Calculated properties

wurtzite AlN, boron–nitrogen defect pair (B_{Al}–Nᵢ), charge +2, spin 1/2, about Cs symmetry, nucleus: N with 1 N at 1.41 Å and 3 Al at 1.94 to 2.21 Å, 1.41 Å from the atom with the most spin
functional: r²SCAN on HSE06 geometries
CQ(¹⁴N): 5.59 MHz
atomic spin population (Voronoi partitioning): 0.120 electrons

hexagonal BN, magnesium–oxygen defect pair (Mg_{B}–O_{N}), at the measured lattice, charge +1, spin 1/2, about Cs symmetry, nucleus: N with 3 B at 1.44 to 1.45 Å, 2.43 Å from the atom with the most spin, mean of 2 alike, the lower in isotropic coupling's size of 2 such
functional: PBEsol on HSE06 geometries
remark: the sign means little, as η is near 1
CQ(¹⁴N): 0.32 MHz

β-Si3N4 [P63/m], B on Si's site next to Ti on Si's site, charge 0, spin 1/2, about Cs symmetry, nucleus: N with 1 B at 1.63 Å, 1 Si at 1.78 Å and 1 Ti at 1.96 Å, with the most spin
functional: r²SCAN on HSE06 geometries
CQ(¹⁴N): 3.67 MHz
atomic spin population (Voronoi partitioning): 0.654 electrons

hexagonal GaN, tin–vacancy defect pair (Sn_{Ga}–v_{Ga}), charge +1, spin 3/2, about Cs symmetry, nucleus: N with 3 Ga at 1.93 to 1.94 Å, with the most spin, mean of 2 alike
functional: r²SCAN on HSE06 geometries
remark: the ground state is unsure
CQ(¹⁴N): 3.98 MHz
atomic spin population (Voronoi partitioning): 0.827 electrons

hexagonal GeO₂, aluminum–nitrogen defect pair (Al_{Ge}–N_{O}), charge 0, spin 1, about C1 symmetry, nucleus: N with 1 Ge at 1.88 Å and 1 Al at 1.97 Å, part of the defect and with the most spin
functional: r²SCAN on HSE06 geometries
CQ(¹⁴N): -4.05 MHz
atomic spin population (Voronoi partitioning): 1.799 electrons

Si2N2O [Cmc21], N on O's site next to O on N's site, charge +1, spin 1/2, about C1 symmetry, nucleus: N with 3 Si at 1.70 to 1.74 Å, 2.68 Å from the atom with the most spin
functional: r²SCAN on HSE06 geometries
CQ(¹⁴N): -1.89 MHz
atomic spin population (Voronoi partitioning): 0.063 electrons